Computed values

formula & symmetry & system & functional & remark & result & experiment \\
\hline
HfZrSi$_4$C$_6$ & #8 & - & r2SCAN & - & hole eff. mass (directional harmonic avg.) 0.861 m₀ & - \\
MgCdZn$_4$Te$_6$ & #156 & - & SCAN & - & hole eff. mass (directional harmonic avg.) 0.308 m₀ & - \\
SiHF$_3$ (trifluorosilane) & #173 & 8 GPa & HSE06+D3 & doubtful & hole eff. mass (directional harmonic avg.) 6.179 m₀ & - \\
Ta$_3$V$_3$N$_{10}$ & #38 & - & PBEsol & - & hole eff. mass (directional harmonic avg.) 0.372 m₀ & - \\
MgSn$_2$O$_3$ & #12 & under biaxial strain of -1% in the (001) plane & LDA & - & hole eff. mass (directional harmonic avg.) 1.110 m₀ & - \\
Th$_2$NAsO & #1 & - & r2SCAN & - & hole eff. mass (directional harmonic avg.) 0.842 m₀; configurational energy (P3m1 ordering taken as zero) -0.019 meV per atom & - \\
ordered Si$_{0.5}$Ge$_{0.5}$ & #82 & - & vdW-DF & - & hole eff. mass (directional harmonic avg.) 0.153 m₀ & - \\
Ba$_2$Sr$_2$Se$_3$Te & #139 & 6 GPa & PBEsol & doubtful & hole eff. mass (directional harmonic avg.) 0.327 m₀ & - \\
C6H9BrN2Se2 & C2/c & on the lattice of C6H9BrN2S2 & PBEsol+D3(BJ) & doubtful & hole eff. mass (directional harmonic avg.) 2.662 m₀ & - \\
InAl5As5Sb & Cm & - & AM05 & - & hole eff. mass (directional harmonic avg.) 0.204 m₀ & - \\
InSnCrF$_6$ & #143 & - & N12 & - & hole eff. mass (directional harmonic avg.) 4.531 m₀; highest spin moment of any atom 2.781 Bohr magnetons & - \\
Y$_4$C$_3$ & #220 & 1.5 GPa & mTASK & - & hole eff. mass (directional harmonic avg.) 0.238 m₀ & - \\
PbH$_3$BrClF & #62 & in the SnH$_3$BrClF lattice & r2SCAN+D3(BJ) & - & hole eff. mass (directional harmonic avg.) 2.756 m₀ & - \\
InAlPSb & P-4m2 & - & r2SCAN & - & hole eff. mass (directional harmonic avg.) 0.169 m₀; Hill-averaged shear modulus G$_H$ 32.98 GPa; E$_{VRH}$ 83.98 GPa; elastic modulus C$_{11}$ 113.7 GPa; elastic modulus C$_{12}$ 25.68 GPa & - \\
open-framework silicon (Si24) & - & uniaxial [001] strain of +0.8% & PBEsol & - & hole eff. mass (directional harmonic avg.) 0.293 m₀; strain energy 0.521 meV per atom; axial stress under uniaxial loading (tensile positive) 0.979 GPa & unstrained Si (Fd-3m): hole mass = 0.56 m_e (single value) \\
Ag$_2$S (silver sulphide) & #63 & - & r2SCAN & doubtful & hole eff. mass (directional harmonic avg.) 0.558 m₀ & Ag2S (α, monoclinic, P21/c): hole mass = 7.8 m_e (density-of-states) \\
RbIBr$_2$ (rubidium dibromoiodide) & #166 & uniaxial [0001] strain of +2.4% & LDA & - & hole eff. mass (directional harmonic avg.) 1.593 m₀; strain energy 0.749 meV per atom; axial stress under uniaxial loading (tensile positive) 0.201 GPa & - \\
PbSnSeTe & #186 & - & r2SCAN+rVV10 & - & hole eff. mass (directional harmonic avg.) 0.382 m₀ & - \\
Cs$_2$TlRhCl$_6$ & #225 & - & PBEsol & - & hole eff. mass (directional harmonic avg.) 3.314 m₀; Hill-averaged shear modulus G$_H$ 10.93 GPa; E$_{VRH}$ 28.56 GPa; elastic modulus C$_{11}$ 54.70 GPa; elastic modulus C$_{12}$ 9.55 GPa & - \\
ordered Mg$_{0.5}$Zn$_{0.5}$Se & #156 & uniaxial [0001] strain of +4.5% & vdW-DF-C09 & - & hole eff. mass (directional harmonic avg.) 0.375 m₀ & - \\
Cs$_2$RbLaF$_6$ & #225 & - & mBJ & doubtful & hole eff. mass (directional harmonic avg.) 2.886 m₀ & - \\
LiHfIrGe & #216 & - & TASK & - & hole eff. mass (directional harmonic avg.) 0.598 m₀ & - \\
AlPS$_2$Se$_2$ & #1 & - & PBEsol & doubtful & hole eff. mass (directional harmonic avg.) 0.813 m₀ & - \\
CdZn$_4$S$_2$Se$_3$ & #160 & under biaxial strain of -2.4% in the (0001) plane & PBEsol & - & hole eff. mass (directional harmonic avg.) 0.267 m₀; strain energy 10.84 meV per atom; mean in-plane normal stress in the tension-positive convention -3.196 GPa & - \\